First-principles data

r²SCAN+rVV10 gives O2 adsorption on hydroxylated hexagonal La2O3(0001), OH coverage 10.0 nm⁻² (molecularly adsorbed at 0.83 per nm²) (remark: one of several forms of this termination; the surface is metastable, as it has a lower form) a minimum O-La distance between adsorbate O and surface La of 3.19 Å and a largest-magnitude change in O-O bond length on adsorption (signed) of 0.005 Å.